Simulation summary

formula & space group & functional & remark & result \\
\hline
orthorhombic La$_{3}$RuSb & Pnma & r2SCAN+rVV10 & - & mean atomic volume 29.9 Å³/atom \\
monoclinic GdAgSeS & P2$_{1}$ & r2SCAN meta-GGA & - & Θ$_{CW}$ -4.2 K \\
monoclinic Rb$_{3}$Ba$_{2}$NpSe$_{6}$ & C2/m & r2SCAN+rVV10 & - & energy above the convex hull 31 meV atom⁻¹; cohesive energy (E$_{coh}$) 4.09 eV atom⁻¹; ρ 4.89 g cm⁻³; formation energy with SOC -1.762 eV atom⁻¹ \\
TaMoO4 & I41md & r2SCAN+U shifted to the HSE06 gap & - & calculated absorption threshold measured from the band-gap energy 0.87 eV; absorption threshold for vertical transitions at α = 10 μm⁻¹ 1.85 eV; direct contribution to the absorption coefficient at 589 nm 13 per μm; theoretical maximum power conversion efficiency of a 0.5 μm thick solar cell from direct absorption 6.2 % \\
triclinic Nd$_{2}$(C$_{2}$O$_{4}$)(HPO$_{3}$)$_{2}$·4H$_{2}$O & P$\bar{1}$ & HSE06 hybrid DFT & 4f levels left out & calculated VBM–CBM gap 5.62 eV \\
orthorhombic Ba$_{2}$SiAs$_{3}$ & Cmce & r2SCAN+rVV10 & - & ρ 4.94 g cm⁻³ \\
Sr2MgIr3Sb4 & P-4m2 & r2SCAN meta-GGA & - & electric field gradient V$_{zz}$ at Sr -1.56 ×10²¹ V/m²; Sr-site field-gradient asymmetry parameter 0.97; Sr quadrupolar coupling constant C$_{Q}$ (absolute value) 11.5 MHz; highest nuclear quadrupole resonance frequency of strontium 1.77 MHz; electric field gradient V$_{zz}$ at Mg -0.20 ×10²¹ V/m²; Mg-site field-gradient asymmetry parameter 0.00 \\
rhombohedral Sc$_{4}$Ru$_{2}$ZnSn & R$\bar{3}$m & r2SCAN meta-GGA & - & average Sc Bader charge 1.48 e; average Ru Bader charge -1.90 e; average Zn Bader charge -0.92 e; average Sn Bader charge -1.22 e \\
monoclinic SrCu$_{2}$Bi$_{2}$ & P2$_{1}$/m & r2SCAN+rVV10 & - & imaginary part of the interband dielectric function at 0.5 eV 47; imaginary part of the interband dielectric function at 0.75 eV 31; imaginary part of the interband dielectric function at 1 eV 14; imaginary part of the interband dielectric function at 1.25 eV 8.5; imaginary part of the interband dielectric function at 1.5 eV 9.5; imaginary part of the interband dielectric function at 2 eV 15 \\
Bi2Ge3Te6 & R3m & r2SCAN+rVV10 & - & incompressibility 32 GPa \\
monoclinic Pu$_{2}$(SO$_{4}$)$_{3}$ & C2/c & r2SCAN+U & - & absolute difference between majority- and minority-spin VBM energies 2.24 eV; E$_{CBM}$(opposite spin) − E$_{CBM}$ 1.69 eV \\
monoclinic Cu$_{2}$Pt$_{3}$O$_{8}$ & C2/m & r2SCAN+U & - & mean atomic volume 11.4 Å³/atom \\